Computed values

Compound & Symmetry & System & Theory & Remark & Result \\
\hline
c-In$_2$O$_3$ & - & defect pair of a Zn atom occupying an In lattice site and a Mo atom occupying an In lattice site (ZnIn–MoIn), in its lowest form at each charge & HSE06 hybrid DFT & the supercell may bias an open shell's anisotropy; not checked against measurements & defect level E(+2/+1) − E$_v$, hydrostatic strain with ΔV/V₀ = -1.5% 1.932 eV; defect level E(+2/+1) − E$_v$, hydrostatic strain with ΔV/V₀ = +1.5% 1.993 eV; charge transition level ε(+2/+1) relative to the VBM at -2% biaxial strain in the (001) plane, most favorable defect orientation 1.909 eV; charge transition level ε(+2/+1) relative to the VBM at +2% biaxial strain in the (001) plane, most favorable defect orientation 2.019 eV; (+2/+1) charge transition level above the VBM at -1% strain under uniaxial stress along [110], most favorable defect orientation 1.954 eV; (+2/+1) charge transition level above the VBM at +1% strain under uniaxial stress along [110], most favorable defect orientation 1.985 eV \\
CuAu-I ordered InGaAs2 & P-4m2 & Si on In's site next to a vacancy of In, an ordered alloy, in its lowest form at each charge & HSE06 hybrid DFT & the spin is unsure; not checked against measurements & defect level E(0/-1) − E$_v$, hydrostatic strain with ΔV/V₀ = -1.5% 0.150 eV; defect level E(0/-1) − E$_v$, hydrostatic strain with ΔV/V₀ = +1.5% 0.226 eV; thermodynamic transition level ε(0/-1) relative to the valence band maximum under -2% biaxial strain in the (001) plane 0.061 eV; thermodynamic transition level ε(0/-1) relative to the valence band maximum under +2% biaxial strain in the (001) plane 0.287 eV; thermodynamic transition level (0/-1) relative to the valence band maximum, uniaxial stress along [100] (tetragonal axes) giving -1% strain, energetically preferred orientation 0.104 eV; thermodynamic transition level (0/-1) relative to the valence band maximum, uniaxial stress along [100] (tetragonal axes) giving +1% strain, energetically preferred orientation 0.176 eV \\